Calculated properties

[PBEsol] Y₃IrAu₂In₃ (No. 189), (101̄0)-oriented surface, 6.6 Å thick film: work function = 3.31 eV
[r2SCAN] Sc₃Ru₂Al (No. 123), (110)-oriented surface, 6.9 Å thick film: work function = 4.17 eV
[PBEsol] AuAg₅ (No. 123), (101)-oriented surface, 11.2 Å thick film: work function = 4.44 eV
[r²SCAN+D3(BJ)+SOC] WPt₃ (No. 194), (0001)-oriented surface, 9.2 Å thick film: work function = 5.44 eV
[PBEsol] rocksalt CrN, (001)-oriented surface, 4.1 Å thick film (remark: not the ground state): work function = 3.97 eV
[r2SCAN] L12 CrPt₃, (111)-oriented surface, 6.7 Å thick film (remark: doubtful): work function = 5.30 eV
[r2SCAN] Ta₂Nb₅, slab cut parallel to the (0001) plane, t_film ≈ 13 Å, surface ∥ parent {111}_cubic, outermost Ta → V (remark: doubtful): work function = 3.92 eV
[r2SCAN] LaRhIn2 (Cmcm), (001) surface, 11.9 Å film: work function = 3.99 eV
[r2SCAN] YSi₂, slab cut parallel to the (101̄1) plane, thickness ≈ 8 Å, Sn substituted for the outermost Si: work function = 4.10 eV
[PBEsol] NiBi (No. 63), (100)-oriented surface, 3.7 Å thick film: work function = 4.28 eV
[LDA] VTeSe4 (C2/m), sheet, 2 layers: work function = 5.59 eV
[LDA] Nb2W2Mo3 (C2/m), (100) surface, 14.9 Å film: work function = 4.14 eV
[HISS] PbSnSe₂ (No. 65), (100)-oriented surface, 10.6 Å thick film (remark: doubtful): work function = 4.36 eV
[LDA] MgWRh₂ (No. 123), (110)-oriented surface, 10.1 Å thick film: work function = 4.67 eV
[HSEsol] Sc₂SbS (No. 160), (112̄0)-oriented surface, 3.7 Å thick film: work function = 3.93 eV
[r²SCAN+SOC] Ir₈In (No. 139), (100)-oriented surface, 8.2 Å thick film: work function = 4.88 eV